Simulation summary

When AgCrSe2 (space group R-3m) is calculated with r2SCAN meta-GGA, the 11 component of the elastic stiffness tensor in Voigt notation is 88.2 GPa, the 12 component of the elastic stiffness tensor in Voigt notation is 28.3 GPa, the 13 component of the elastic stiffness tensor in Voigt notation is 42.1 GPa, the 33 component of the elastic stiffness tensor in Voigt notation is 216 GPa, the 44 component of the elastic stiffness tensor in Voigt notation is 2.6 GPa and the 14 component of the elastic stiffness tensor in Voigt notation is 2.0 GPa. We ran HSE06 hybrid DFT on MgW4O12 (space group No. 1) and found that its theoretical minimum direct band gap is 0.63 eV.